First-principles data

Calculations on Be-doped BAs (F-43m, 6.25% of B sites substituted, 2.3×10²¹ cm⁻³) (periodic arrangement of neutral dopant atoms, cell size and shape as in the undoped r2SCAN bulk) with DFT-r2SCAN (remark: not checked against measurements) yield a spin-orbit correction to the Fermi level's depth below the valence band maximum of the undoped host with rigid bands at the same hole density of 0.065 eV.

With DFT-r2SCAN, we obtain for InAlP$_{2}$:Si (P-4m2, [Si] = 6.8×10²⁰ cm⁻³, 6.25% of Al sites) (periodically doped ordered alloy, neutral impurities, r2SCAN cell parameters from before doping) (remark: not checked against measurements) a Δ(E$_{F}$ − E$_{CBM}$) on switching on spin-orbit coupling for the pristine host in the rigid-band approximation (RBA) at the same n-type carrier density of 0.024 eV.

With DFT-r2SCAN, we obtain for Te-site-doped ZnTe (F-43m) with 5.6×10²⁰ Sb atoms per cm³ (3.12% of that sublattice) (host at its undoped r2SCAN+rVV10 lattice constants, with regularly spaced neutral dopants) (remark: not checked against measurements) a spin-orbit correction to the Fermi level's depth below the valence band maximum of the undoped host with rigid bands at the same hole density of 0.132 eV.

Calculations on Sb-site-doped InSb (F-43m) with 9.0×10²⁰ Se atoms per cm³ (6.25% of that sublattice) (host at its undoped r2SCAN+rVV10 lattice constants, with regularly spaced neutral dopants) with DFT-r2SCAN (remark: not checked against measurements) yield a Δ(E$_{F}$ − E$_{CBM}$) on switching on spin-orbit coupling for the pristine host in the rigid-band approximation (RBA) at the same n-type carrier density of -0.127 eV.

Calculations on N_S-doped HfS$_{2}$ (P-3m1) at 2.08% site fraction, 6.2×10²⁰ N/cm³ (neutral impurities arranged periodically in the bulk layered host, at the pure host's r2SCAN+rVV10 lattice constants) with r2SCAN on r2SCAN+rVV10 geometries (remark: not checked against measurements) yield a spin-orbit correction to the Fermi level's depth below the valence band maximum of the undoped host with rigid bands at the same hole density of 0.000 eV.

Calculations on α-Ga$_{2}$O$_{3}$ (R-3c) doped with Cl on 2.08% of the O sites (1.3×10²¹ cm⁻³) (periodic arrangement of neutral dopant atoms, cell size and shape as in the undoped r2SCAN bulk) with DFT-r2SCAN (remark: not checked against measurements) yield a Δ(E$_{F}$ − E$_{CBM}$) on switching on spin-orbit coupling for the pristine host in the rigid-band approximation (RBA) at the same n-type carrier density of 0.000 eV.